Calculated properties

Task: estimate the LDA result for FeSbS4 (space group Cmmm, orthorhombic) (remark: doubtful: it includes the strain energy of another functional's geometry).
Answer: formation energy -0.2 eV per atom

Task: estimate the MACE-MPA-0 (machine-learned potential) result for MoCo2Al (space group Fm-3m, cubic).
Answer: formation energy -0.2 eV per atom